{"compound": "hydroxylated alpha-Al2O3 (0001) carrying 15.3 × 10¹⁴ bridging OH/cm²", "system": "band of the Al-O stretch of OH bonded to two Al (mixed with the motion of the slab's own bonds; one mode per cell) at the reacting site after the step O-H* + SiMe2(NMe2)2 → O-SiMe2(NMe2)* + HNMe2, simulation cell of 1.4 nm²", "method": "r2SCAN+rVV10", "remark": "such values missed their lab check in r2SCAN+rVV10; the product may have lower forms; less sure, as it couples to atoms that were held", "harmonic vibrational frequency [cm^-1]": 660}
{"compound": "hydroxylated m-HfO2(-111) with 2.3 terminal and 2.3 bridging OH groups per nm²", "system": "band of the skeletal bend at S bonded to C and two Hf (mixed with the skeletal bend at Hf bonded to six O and S; skeletal bend at CH2 bonded to C and S; one mode per cell) at the reacting site after the step OH* + EtSH → SEt* + H2O, simulation cell of 1.3 nm²", "method": "r2SCAN+rVV10", "remark": "such values missed their lab check in r2SCAN+rVV10; the product may have lower forms", "harmonic vibrational frequency [cm^-1]": 375, "harmonic wavenumber ν̃ of the deuterated analogue (D instead of H) [cm^-1]": 345}